{"compound": "MoSSe", "system": "Bi substituting for Mo (next to 4 S and 2 Se) in a sheet, 8.33% Bi", "method": "DFT (PBEsol)", "electron affinity (EA) [eV]": 5.25}
{"compound": "ilmenite-type NaNbO₃", "system": "(101̄1) slab, 17.9 Å thin film", "method": "DFT (PBE)", "electron affinity (EA) [eV]": 2.64}
{"compound": "Ge1 Se2", "space_group": "Pa3̄", "system": "(110) slab, 9.6 Å thin film", "method": "DFT-LDA", "electron affinity (EA) [eV]": 4.26}
{"compound": "Br1 P1 Pt1", "space_group": "P3m1", "system": "2D slab, 2L", "method": "PBE+D3(BJ)", "remark": "doubtful", "electron affinity (EA) [eV]": 4.36}